First-principles data

AlB3N2P2 (P3m1) by GFN1-xTB (tight binding) → volume 12 A^3/atom